Calculated properties

DD-r²SCAN + one-dimensional multiphonon theory with HSE06 coupling predicts that Cd on Ga's site next to Mg on Ga's site in wurtzite GaN in P63mc (net spin 2 μB at charge 0 and 1 μB at charge -1) (remark: from an extrapolated curve; near or past the s-wave limit, so it only shows fast capture; such values missed their lab check badly, and real capture can be far faster) has a σp(T = 300 K) for direct multiphonon capture of a hole at a defect of charge -1 of 2.6e-13 cm².

RPBE on rescaled r²SCAN geometries gives He(i) migration in cubic Ni3Al in Pm-3m, #221 (remark: not checked against measurements; run without spin, though r2SCAN would give the crystal moments) a migration barrier for 3D diffusion without ZPE correction of 0.54 eV and a migration energy Em for three-dimensional diffusion including r2SCAN ZPE of 0.55 eV.

rev-vdW-DF2//r²SCAN+rVV10 predicts that SiH2I2 on anatase TiO2(101) fluorinated to 5.2 nm⁻² terminal F plus 5.2 nm⁻² bridging F (coverage 0.86 per nm², reacted: split into SiH2FI (with F from the surface, unbound) and I (on Ti), 1 I-Si bond opened) (remark: not checked against measurements; other products may be lower) has an energy of reactive adsorption from the gas phase, negative for exothermic adsorption of -0.61 eV.

r²SCAN+rVV10 gives the reaction N-Ta(NMe2)4* + N → N-Ta(NMe2)3(NMeCH2)* + NH (hydrogen abstraction by a radical; following N-H* + Ta(NMe2)5 → N-Ta(NMe2)4* + HNMe2; the grafted Ta is bonded to one N of the surface) on θ-TaN(0001) terminated by a full layer of NH at the sites of the next N layer (surface supercell of 0.89 nm²) a Bader atomic charge Q(C) of the reacting atom in the transition-state structure of 0.32 e, a Bader atomic charge Q(H) of the reacting atom in the transition-state structure of 0.27 e and a Bader atomic charge Q(N) of the reacting atom in the transition-state structure of -0.32 e.

r2SCAN predicts that Mo at the coincidence interface of Ir(111) with Si-terminated 3C-SiC(111) (one solute atom per 0.77 nm², matched at 4:3 surface cells, rotated by 30°, SiC strained by 1.9% and 1.9%) (remark: this method missed its lab check; an idealized interface, with no sites tried inside the SiC; the conductor would break within itself first; includes a transfer of charge that parted faces wouldn't have) has a solute-induced change in the work of separation per solute atom in the Rice-Wang model, solute on the SiC side after fracture (negative = embrittling) of 2.66 eV and a change in work of separation per unit area, solute on the SiC fracture surface of 0.55 J/m2.

r2SCAN gives the C-Sc pair (C(i)–Sc(Si)) in 4H-SiC in P6_3mc, #186 (4H, -1 charge state, an Si site coordinated by 4 C (1.88–1.89 Å) and an C site coordinated by 4 Si (1.89 Å)) (remark: such values missed their lab check) an initial-state C 1s core-level shift ΔEB with respect to the perfect crystal for the atom at 1.1 Å from the defect centre of 0.10 eV, an initial-state C 1s core-level shift ΔEB with respect to the perfect crystal for the atom at 1.5 Å from the defect centre of -0.92 eV, a C 1s ΔBE (initial state, defective minus perfect crystal, 2-atom average at 2.3 Å from the defect center) of -1.49 eV, an initial-state Si 2p core-level shift ΔEB with respect to the perfect crystal for the atom at 2.7 Å from the defect centre of -0.87 eV, an initial-state Si 2p core-level shift ΔEB with respect to the perfect crystal for the atom at 2.8 Å from the defect centre of -0.51 eV and a Si 2p ΔBE (initial state, defective minus perfect crystal, 2-atom average at 2.9 Å from the defect center) of -0.25 eV.

r²SCAN+rVV10 predicts that the reaction O-SiHCl2* + O3 → O-SiCl2(OOOH)* (oxidant's insertion; following O-H* + SiHCl3 → O-SiHCl2* + HCl; the grafted Si is bonded to one O of the surface) on α-cristobalite SiO2(101) with 4.9 single silanols per nm² (1.63 nm² cell) has a Bader atomic charge Q(Si) of the reacting atom in the transition-state structure of 2.90 e and a Bader atomic charge Q(H) of the reacting atom in the transition-state structure of -0.20 e.

LAK on r²SCAN geometries predicts that an O atom (bonded to 2 Ga and 1 Zn; 3.83 Å from the defect) at interstitial H (charge -1; as H on metal; nearest metals Zn at 1.6 Å, Zn at 1.8 Å, Ga at 3.1 Å, Ga at 3.1 Å and Zn at 3.3 Å) in amorphous Ga-Zn oxide (Ga:Zn = 1:1) (remark: such values missed their lab check; a learned potential made the glass; usually not the lowest form at this charge) has a ¹⁷O quadrupolar coupling constant C_Q of 5.15 MHz.

HSE06 ΔSCF on r²SCAN+rVV10 geometries predicts that a surface Ge atom (bonded to 3 Ge, and to Cl of the adsorbate; 0.5 Å below the adsorbate-free surface's top heavy atom) beside reacted SiH3Cl (split into SiH3 (on Ge) and Cl (on Ge)) on unpassivated germanium (100) in the p(2×2) tilted-dimer structure (adsorbate coverage of 0.78 per nm²) (remark: its lab check passed, but had no case like this; a 3p hole stands in for the 3d one; other products may be lower) has a Ge 3d5/2 core-level binding energy (CLBE, from the surface's pre-adsorption vacuum level, aligned to one measured peak) of 34.30 eV and a germanium 3d5/2 core-electron binding energy shift (ΔCEBE) from the same level in the substrate of 0.48 eV.

RPBE on r²SCAN geometries gives Pd diffusion via vacancies in tetragonal IrO2 in P4_2/mnm, #136 (occupying the Ir lattice site, associated with a missing Ir atom) (remark: not checked against measurements; a structure wasn't relaxed in its final electronic state; activation energies built on it missed their lab check) an activation energy for migration in the [110] direction of 3.88 eV, an upper bound on the 3D migration barrier of 3.91 eV and a highest saddle-point energy for solute jumps, relative to the most stable solute–vacancy pair of 2.73 eV.

r²SCAN+rVV10 predicts that Ta_2 cluster on 1L-MoSe2 (lowest total energy among the structures sampled, no cluster-surface reaction) (remark: this method missed its lab check; rests on an intact structure that is metastable against reacting with the surface; the flat form isn't level) has a −E_form per atom of the adsorbed cluster, relative to isolated adatoms (positive = stable) of 0.99 eV, an energy required to detach a single atom from the cluster onto the bare surface as an isolated adatom of 1.99 eV, a formation energy per atom relative to the bulk metal of 4.81 eV and an average binding energy per atom of the supported cluster, free-atom reference (positive = bound) of 3.50 eV.

HSE06 on r²SCAN geometries gives an O atom (bonded to 2 Ga and 1 Zn; 2.77 Å from the defect) (the lower in coupling of 2 such) at an O vacancy holding two H (charge 0; as two H on metals; the missing O was bonded to 1 Ga and 3 Zn; nearest metals Zn at 1.6 Å, Ga at 2.0 Å, Zn at 2.2 Å, Zn at 2.3 Å and Ga at 3.3 Å) in a-GaZnO (Ga:Zn = 1:5) (remark: such values missed their lab check; a learned potential made the glass) a ¹⁷O quadrupolar coupling constant C_Q of 5.19 MHz.